Computed values

amorphous InGaZnO4 (cooled at 3 K/ps), O atom (neighbours Ga at 1.90 Å (which has 4 O), Ga at 2.03 Å (5 O), In at 2.11 Å (4 O)), defect-free, quenched sample 1, 1 eV broadening, energy scale calibrated to ZnO's measured peak / LAK with a full core hole on r2SCAN geometries (remark: not checked against measurements; a learned potential made the glass) / X-ray absorption cross-section σ at O K-edge peak 1 of 3: 0.95 Mb / maximum cross-section σ_max of O K-edge absorption peak 2 of 3: 1.10 Mb / σ_abs at the 3rd of 3 O K-edge peaks: 0.69 Mb